Simulation summary

formula	symmetry	system	experiment	method	computed band gap Eg [eV]
ZrSnS4	Imma	(110) surface, 5.1 Å film	-	DFT-PBEsol	1.16
Be3Mg	No. 187	-	-	DFT-PBE	0.00
zinc-blende Sn0.5Si0.5	-	-	-	DFT-HSE06	0.99
α-quartz SiO2	No. 154	(0001) face, thickness t = 5.5 Å	bulk SiO2 (quartz, P3121): band gap 9.0 eV (approximate)	PBE0@PBE	6.19